Computed values

When Cl solute at the Σ3 (112)[1-10] STGB in fcc Ir (one solute atom per 0.72 nm²) is calculated with r2SCAN (remark: not checked against measurements), the free-surface segregation energy from a substitutional site in bulk Ir (negative if bound) (solute left where the cleavage finds it) is -5.38 eV.